Calculated properties

compound, symmetry, method, calculated Eg [eV], lab value
CuB2O4, I-42d, HSE06, 3.75, optical gap = 3.8 eV (onset of charge-transfer absorption; weaker crystal-field absorption at 1.35-2.5 eV)
monoclinic MnPd2F6, C2/m, r2SCAN+U, 1.44, -